compound	space group	method	result
pseudobrookite Ti2MgO5	-	G0W0@r2SCAN, before the exciton	calculated QP gap Eg (G₀W₀, no e–h interaction) 4.92 eV
rhombohedral BaCa2As2O8	R-3	r²SCAN	shear modulus G 38 GPa; Young modulus 99 GPa